Calculated properties

Q: What does TASK give for substitutional Ti on an In site near the amorphous HfO2/amorphous In3GaZn2O8 interface (within non-crystalline In3GaZn2O8, 3.1 Å from interface no. 1) (remark: one site in one model; shallow levels aren't counted)?
A: The stable charge across the gap of amorphous In3GaZn2O8 is 1 e.

Q: What does HISS give for an O vacancy near the interface of amorphous Al2O3 on amorphous In3GaZn2O8 (4.2 Å into the amorphous Al2O3 from interface 1, at a site bonded to 3 Al) (remark: one site in one model; shallow levels aren't counted; a lower structure may be missing)?
A: The stable charge across the gap of amorphous In3GaZn2O8 is 2 e.